Simulation summary

[DFT (r2SCAN)] popovite (Cu5O2(AsO4)2): mean atomic volume = 12 Å3/atom
[DFT (r2SCAN)] NaMn3Nb4O12 in #204: crystal density = 5.43 g/cm^3, cohesive energy Ec = 6.01 eV/atom, N(EF) = 0.29 per eV per atom